Calculated properties

[HSE06] RbK2PuF6 (P21/c): computed band gap = 3.41 eV
[HSE06] C26H30O19 (C2): computed band gap = 3.72 eV
[HSE06] GeV2O6 (P-1): computed band gap = 1.91 eV
[r2SCAN] Na3Ac2(BO3)3 (Amm2): computed band gap = 4.12 eV